Calculated properties

formula; symmetry; case; method; remark; result
4H-SiC; -; (C_i + O_i) complex, 4H polytype, charge 0, C1 symmetry, local vibrational mode: the 4th highest of 6; r2SCAN; may lie within the host's longitudinal optical band; harmonic isotope shift ν(¹³C) − ν(¹²C) for substitution of the defect C atom -4.6 cm-1
diamond cubic Si; Fd-3m; (As_Si + Cl_i) complex, charge 0, Cs symmetry, local vibrational mode: the only one, mainly a stretch of Si-Cl; r2SCAN; -; "isotope shift of the harmonic wavenumber (³⁷Cl in place of ³⁵Cl at the defect's Cl) -5.6 cm-1; ²⁸Si→³⁰Si isotope shift of the harmonic frequency for one Si atom 2.06 Å from the defect's Cl -7.6 cm-1"